DFT results

Al₂PtCo₂Mo₃ in Pm, no. 6, neutral aluminum antisite on the platinum site (Al_Pt), 32-atom cell, from the pure elements by MACE-MPA-0 (machine-learned potential) => formation energy 1.0 eV